Compound; System; Functional; Remark; Result
third transition state in the aqueous cleavage of the Si-O bond of Si(OSiH3)(OH)2-OSiH3 (a cluster model of SiO2) by water (helped by H2SO4); "3 further explicit waters, etchant at 1 mol/L, its parts already together, associative path; at this point: Si-O breaks and H transfer"; B3LYP-D4/C-PCM; -; "Si(central)–O(leaving) bond length 2.287 Å; imaginary-mode frequency νi (magnitude) 154 cm^-1"
second transition state in the aqueous cleavage of the Si-O bond of Si(OH)3-OH by HF2⁻ with NH4⁺; "3 further explicit waters, etchant at 1 mol/L, its parts already together, associative path; at this point: H transfer"; B3LYP-D4/C-PCM; -; "Si(central)–O(leaving) bond length 1.790 Å; imaginary-mode frequency νi (magnitude) 434 cm^-1"
second intermediate in the aqueous cleavage of the Si-O bond of SiF3-OH by OH⁻; "3 further explicit waters, etchant at 1 mol/L, associative path; at this point: adduct"; B3LYP-D4/C-PCM; -; Si(central)–O(leaving) bond length 1.742 Å
second intermediate in the aqueous cleavage of the Si-O bond of Si(OSiH3)(OH)2-OSiH3 (a cluster model of SiO2) by water (helped by H2SO4); "3 further explicit waters, etchant at 1 mol/L, its parts already together, associative path; at this point: adduct"; B3LYP-D4/C-PCM; -; Si(central)–O(leaving) bond length 1.927 Å
the third transition state in the aqueous cleavage of the Si-O bond of Si(OH)3-OSiH3 (a cluster model of SiO2) by H3PO4; "3 further explicit waters, etchant at 1 mol/L, associative path; at this point: Si-O breaks"; B3LYP-D4/C-PCM; -; "Si(central)–O(leaving) bond length 2.326 Å; imaginary-mode frequency νi (magnitude) 98 cm^-1"
the sixth transition state in the aqueous cleavage of the Si-O bond of SiF3-OSi(OH)3 (a cluster model of SiO2) by HO2⁻ (keeping its O-O bond); "3 further explicit waters, etchant at 1 mol/L, associative path; at this point: Si-O breaks"; B3LYP-D4/C-PCM; -; "Si(central)–O(leaving) bond length 2.379 Å; imaginary-mode frequency νi (magnitude) 56 cm^-1"
third intermediate in the aqueous cleavage of the Si-O bond of SiF3-OSi(OH)3 (a cluster model of SiO2) by HF; "3 further explicit waters, etchant at 1 mol/L, associative path; at this point: adduct"; B3LYP-D4/C-PCM; -; Si(central)–O(leaving) bond length 1.893 Å
second transition state in the aqueous cleavage of the Si-O bond of Si(OSiH3)(OH)2-OSiH3 (a cluster model of SiO2) by water (helped by H2PO4⁻); "3 further explicit waters, etchant at 1 mol/L, associative path; at this point: H transfer"; B3LYP-D4/C-PCM; -; "Si(central)–O(leaving) bond length 1.764 Å; imaginary-mode frequency νi (magnitude) 571 cm^-1"
transition structure for the gas-phase addition of Si(CH₃)₃(OCH₃) to the OSiH₂OSiH₂OSiH₂ ring to form Si(CH₃)₃(OSiH₂OSiH₂OSiH₂OCH₃); "singlet path; second reactant: a molecular model of a siloxane ring of three Si; surface modeled: silica"; ωB97X-D3(BJ); -; "Si-O distance (shorter breaking bond) 1.96 Å; Si-O Mayer bond order (shorter breaking bond) 0.54; Si-O distance (longer breaking bond) 1.98 Å; Si-O Mayer bond order (longer breaking bond) 0.48; Si-O distance (shorter forming bond) 1.75 Å; Si-O Mayer bond order (shorter forming bond) 0.80"
product complex of the gas-phase reaction CH3CH2OH + Si(OH)3(Si(OH)3) → SiH(OH)3 + Si(OH)3(OCH2CH3); "singlet; second reactant: a molecular model of an oxygen vacancy, which is an Si-Si bond; surface modeled: silica"; ωB97X-D3(BJ); -; "Si-O internuclear distance for the bond formed in going from reactants to products 1.64 Å; Mayer bond index of the Si-O bond that the reaction creates 1.13"
TS2 (Si–O bond cleavage, SiO₂ model cluster SiF₃-OSi(OH)₂F, aqueous HF + H₃O⁺ etchant); "3 further explicit waters, etchant at 1 mol/L, its parts already together, associative path; at this point: Si-O forms"; B3LYP-D4/C-PCM; -; "Si(central)–O(leaving) bond length 1.692 Å; imaginary-mode frequency νi (magnitude) 53 cm^-1; forming Si–O bond distance 2.572 Å; ∠(incoming group···central atom–leaving group) 77 degrees"
first transition state in the aqueous cleavage of the Si-O bond of Si(OH)2F-OH by F⁻; "3 further explicit waters, etchant at 1 mol/L, associative path; at this point: Si-F forms"; B3LYP-D4/C-PCM; -; "Si(central)–O(leaving) bond length 1.644 Å; imaginary-mode frequency νi (magnitude) 178 cm^-1; forming Si–F bond distance 2.187 Å; ∠(incoming group···central atom–leaving group) 85 degrees"
first transition state in the aqueous cleavage of the Si-O bond of Si(OH)3-OB(OH)3⁻ (a cluster model of borosilicate glass) by OH⁻; "3 further explicit waters, etchant at 1 mol/L, associative path; at this point: Si-O forms"; B3LYP-D4/C-PCM; continuum solvation is poor at so high a charge; "Si(central)–O(leaving) bond length 1.619 Å; imaginary-mode frequency νi (magnitude) 230 cm^-1; forming Si–O bond distance 2.316 Å; ∠(incoming group···central atom–leaving group) 83 degrees"
the transition state in the aqueous cleavage of the Si-O bond of Si(CH3)3-OSi(OH)3 (a cluster model of a silylated oxide or low-k film) by H2PO4⁻; "3 further explicit waters, etchant at 1 mol/L, direct path with no adduct; at this point: Si-O forms and Si-O breaks"; B3LYP-D4/C-PCM; -; "Si(central)–O(leaving) bond length 2.512 Å; imaginary-mode frequency νi (magnitude) 91 cm^-1; forming Si–O bond distance 1.795 Å; ∠(incoming group···central atom–leaving group) 172 degrees"
first intermediate in the aqueous cleavage of the Si-O bond of Si(OH)F2-OSiH3 (a cluster model of SiO2) by HF with H3PO4; "3 further explicit waters, etchant at 1 mol/L, its parts already together, associative path; at this point: adduct"; B3LYP-D4/C-PCM; -; Si(central)–O(leaving) bond length 1.680 Å
first transition state in the aqueous cleavage of the Si-O bond of Si(OH)2-O in the ring Si(OH)2O(SiH2O)2 (a cluster model of strained SiO2) by H3PO4; "3 further explicit waters, etchant at 1 mol/L, associative path; at this point: Si-O forms"; B3LYP-D4/C-PCM; -; "Si(central)–O(leaving) bond length 1.674 Å; imaginary-mode frequency νi (magnitude) 121 cm^-1; forming Si–O bond distance 2.310 Å; ∠(incoming group···central atom–leaving group) 179 degrees"
third transition state in the aqueous cleavage of the Si-O bond of SiF3-OPO(OH)2 (a cluster model of phosphosilicate glass) by water (helped by H3PO4); "3 further explicit waters, etchant at 1 mol/L, associative path; at this point: Si-O breaks"; B3LYP-D4/C-PCM; -; "Si(central)–O(leaving) bond length 2.508 Å; imaginary-mode frequency νi (magnitude) 62 cm^-1"
product complex of the gas-phase silylation Ru(acac)2(CO)2 + Si2H6 → Ru(SiH3)(acac)(CO)2 + SiH3OC(CH3)(CHC(CH3)(O)); "singlet; acac: acetylacetonate"; ωB97X-D3(BJ); -; "Si-O internuclear distance for the bond formed in going from reactants to products 1.70 Å; Mayer bond index of the Si-O bond that the reaction creates 0.97"
second transition state for Si–O bond cleavage in Si(OSiH₃)(OH)₂-OSiH₃ (SiO₂ cluster model) by NH₃ in aqueous solution; "3 further explicit waters, etchant at 1 mol/L, associative path; at this point: Si-O forms"; B3LYP-D4/C-PCM; -; "Si(central)–O(leaving) bond length 1.714 Å; imaginary-mode frequency νi (magnitude) 70 cm^-1; forming Si–O bond distance 2.439 Å; ∠(incoming group···central atom–leaving group) 78 degrees"
the second intermediate in the aqueous cleavage of the Si-O bond of Si(OSiH3)(OH)2-OSiH3 (a cluster model of SiO2) by acid hydrolysis with H3O⁺; "3 further explicit waters, etchant at 1 mol/L, associative path; at this point: adduct"; B3LYP-D4/C-PCM; -; Si(central)–O(leaving) bond length 1.934 Å
third TS of the aqueous Si(OSiH₃)₃-OH + NH₃ reaction (Si-O bond-breaking pathway, cluster model of SiO₂); "3 further explicit waters, etchant at 1 mol/L, associative path; at this point: 3 H transfers"; B3LYP-D4/C-PCM; -; "Si(central)–O(leaving) bond length 1.794 Å; imaginary-mode frequency νi (magnitude) 740 cm^-1"
Si(OSiH₃)(OH)₂-OSiH₃ cluster model of SiO₂ at the second transition state of HF-mediated Si–O bond hydrolysis in water; "3 further explicit waters, etchant at 1 mol/L, associative path; at this point: 3 H transfers"; B3LYP-D4/C-PCM; -; "Si(central)–O(leaving) bond length 1.658 Å; imaginary-mode frequency νi (magnitude) 550 cm^-1"
third transition state in the aqueous cleavage of the Si-O bond of SiF3-OSiH3 (a cluster model of SiO2) by water (helped by H2PO4⁻); "3 further explicit waters, etchant at 1 mol/L, associative path; at this point: H transfer"; B3LYP-D4/C-PCM; -; "Si(central)–O(leaving) bond length 1.856 Å; imaginary-mode frequency νi (magnitude) 302 cm^-1"
TS1 of Si(OSiH₃)₂Cl-OSiH₃ + H2O (Si–O scission, H₃PO₄-assisted, aqueous, SiO₂ cluster model); "3 further explicit waters, etchant at 1 mol/L, associative path; at this point: Si-O forms"; B3LYP-D4/C-PCM; -; "Si(central)–O(leaving) bond length 1.610 Å; imaginary-mode frequency νi (magnitude) 136 cm^-1; forming Si–O bond distance 2.276 Å; ∠(incoming group···central atom–leaving group) 80 degrees"
first intermediate in the aqueous cleavage of the Si-O bond of Si(OH)F2-OSiH3 (a cluster model of SiO2) by water (helped by HF); "3 further explicit waters, etchant at 1 mol/L, associative path; at this point: adduct"; B3LYP-D4/C-PCM; -; Si(central)–O(leaving) bond length 1.643 Å
the first transition state in the aqueous cleavage of the Si-O bond of SiF2-O in the ring SiF2O(SiH2O)3 (a cluster model of SiO2) by F⁻; "3 further explicit waters, etchant at 1 mol/L, associative path; at this point: Si-F forms"; B3LYP-D4/C-PCM; -; "Si(central)–O(leaving) bond length 1.611 Å; imaginary-mode frequency νi (magnitude) 80 cm^-1; forming Si–F bond distance 2.439 Å; ∠(incoming group···central atom–leaving group) 78 degrees"
third intermediate in the aqueous cleavage of the Si-O bond of Si(OH)F2-OSiH3 (a cluster model of SiO2) by NH3; "3 further explicit waters, etchant at 1 mol/L, associative path; at this point: adduct"; B3LYP-D4/C-PCM; -; "Si(central)–O(leaving) bond length 1.985 Å; interatomic distance between Si and N in the new bond 1.946 Å; entering group–reaction centre–leaving group bond angle 85 degrees"
third transition state in the aqueous cleavage of the Si-O bond of Si(OH)F2-OSiH3 (a cluster model of SiO2) by acid hydrolysis with H3O⁺; "3 further explicit waters, etchant at 1 mol/L, associative path; at this point: H transfer"; B3LYP-D4/C-PCM; -; "Si(central)–O(leaving) bond length 1.887 Å; imaginary-mode frequency νi (magnitude) 426 cm^-1"
transition state 1 of the Si(OH)F₂-OSiH₃ + NH₂O⁻ reaction in water (Si–O scission, cluster model of SiO₂); "3 further explicit waters, etchant at 1 mol/L, associative path; at this point: Si-O forms and 2 H transfers"; B3LYP-D4/C-PCM; -; "Si(central)–O(leaving) bond length 1.665 Å; imaginary-mode frequency νi (magnitude) 604 cm^-1; forming Si–O bond distance 1.973 Å; ∠(incoming group···central atom–leaving group) 87 degrees"
third transition state in the aqueous cleavage of the Si-O bond of Si(OH)2-O in the ring Si(OH)2O(SiH2O)2 (a cluster model of strained SiO2) by H3PO4; "3 further explicit waters, etchant at 1 mol/L, associative path; at this point: Si-O breaks and 2 H transfers"; B3LYP-D4/C-PCM; -; "Si(central)–O(leaving) bond length 1.989 Å; imaginary-mode frequency νi (magnitude) 599 cm^-1"
third transition state in the aqueous cleavage of the Si-O bond of Si(OSiH3)F2-OSiH3 (a cluster model of SiO2) by HF with H3O⁺; "3 further explicit waters, etchant at 1 mol/L, its parts already together, associative path; at this point: Si-O breaks"; B3LYP-D4/C-PCM; -; "Si(central)–O(leaving) bond length 2.244 Å; imaginary-mode frequency νi (magnitude) 160 cm^-1"
first intermediate in the aqueous cleavage of the Si-O bond of Si(OH)3-OGa(OH)2(H2O) (a cluster model of a silicate of Ga) by acid hydrolysis with H3O⁺; "3 further explicit waters, etchant at 1 mol/L, associative path; at this point: adduct"; B3LYP-D4/C-PCM; -; Si(central)–O(leaving) bond length 1.764 Å